Relaxed structures from a DFT study of cleavage through a sheet of As on Si sites in the (111) plane of CoSi2 (Fm-3m); fluorite-type structure, 2.05 As per nm² or 1 per 4 primitive cells of the plane, neutral cell, cut between atomic planes 1.53 Å apart, with Si outermost on both sides

They can include metastable forms, forms that only their symmetry keeps from distorting, and reference structures, such as a clean host or a free molecule. Many lattices were held, and may come from another functional. Learned potentials proposed many of the starting structures, and made any amorphous part.

A slab (1 As, 16 Co and 31 Si atoms), relaxed in r2SCAN with the first 16 atoms held:
48
Lattice="7.5133 0 0 3.7567 6.5068 0 0 0 23.2" pbc="T T F"
Co 3.757 2.168 10.084
Co 7.514 2.168 10.084
Co 5.635 5.422 10.084
Co 9.392 5.422 10.084
Si 1.879 3.253 10.851
Si 5.635 3.253 10.851
Si 3.757 6.506 10.851
Si 7.514 6.506 10.851
Si 3.757 2.168 12.385
Si 7.514 2.168 12.385
Si 5.635 5.422 12.385
Si 9.392 5.422 12.385
Co 1.879 3.253 13.151
Co 5.635 3.253 13.151
Co 3.757 6.506 13.151
Co 7.514 6.506 13.151
Si 3.757 0.001 6.38
Si 1.881 3.251 6.38
Si 5.633 3.251 6.38
Si 3.757 6.506 6.385
Co 1.878 1.083 7.03
Co 5.636 1.083 7.03
Co 3.757 4.338 7.03
Co 7.514 4.337 7.024
Si 3.757 2.168 7.789
Si 7.514 2.17 7.786
Si 5.637 5.421 7.786
Si 9.391 5.421 7.786
Si 1.881 1.085 9.327
Si 5.633 1.085 9.327
Si 3.757 4.335 9.327
Si 7.514 4.337 9.322
Si 1.873 1.08 13.913
Si 5.641 1.08 13.913
Si 3.757 4.344 13.913
Si 7.514 4.337 13.908
Si 5.64 3.255 15.427
Si 9.387 3.255 15.427
Si 7.514 6.501 15.427
Si 3.757 6.506 15.453
Co 1.89 1.09 16.215
Co 5.624 1.09 16.215
Co 3.757 4.324 16.215
Co 7.514 4.337 16.216
Si 7.514 2.167 16.817
Si 5.634 5.422 16.817
Si 9.393 5.422 16.817
As 3.757 2.168 17.097

A periodic cell of the crystal with a sheet of the guest (Co16Si31As), relaxed in r2SCAN with its height free:
{"group": "R3m", "cell": {"a": 7.513, "c": 36.813}, "sites": [["As", "3a", 0, 0, 0.3543], ["Co", "3a", 0, 0, 0.0415], ["Co", "3a", 0, 0, 0.2917], ["Co", "3a", 0, 0, 0.5416], ["Co", "3a", 0, 0, 0.7916], ["Co", "9b", 0.1667, 0.3334, 0.1253], ["Co", "9b", 0.1667, 0.3334, 0.8751], ["Co", "9b", 0.1669, 0.3338, 0.375], ["Co", "9b", 0.167, 0.3339, 0.6248], ["Si", "3a", 0, 0, 0.1048], ["Si", "3a", 0, 0, 0.2291], ["Si", "3a", 0, 0, 0.4791], ["Si", "3a", 0, 0, 0.6038], ["Si", "3a", 0, 0, 0.729], ["Si", "3a", 0, 0, 0.8543], ["Si", "3a", 0, 0, 0.9789], ["Si", "9b", 0, 0.5, 0.8545], ["Si", "9b", 0.0006, 0.5003, 0.4792], ["Si", "9b", 0.0066, 0.5033, 0.73], ["Si", "9b", 0.1667, 0.3334, 0.9375], ["Si", "9b", 0.1667, 0.3334, 0.4378], ["Si", "9b", 0.1667, 0.3335, 0.5621], ["Si", "9b", 0.1668, 0.3335, 0.6875], ["Si", "9b", 0.1701, 0.3401, 0.3114]]}
